Simulation summary

formula, space group, functional, mean distance from W to its 7 nearest neighbours [Å]
ZrW3O8, "P1, no. 1", DFT (PBE), 2.088